Compound & Symmetry & System & Method & Remark & e²Qq/h of ¹¹⁵In [MHz] \\
\hline
bixbyite In2O3 & Ia-3 & Bi on In's site, charge +1, spin 1/2, on the In site with 6 O at a mean 2.19 Å, about C2 symmetry, nucleus: In with 6 O at 2.12 to 2.26 Å, 3.42 Å from the atom with the most spin, mean of 2 alike & r²SCAN on HSE06 geometries & the sign means little, as η is near 1 & -80.6 \\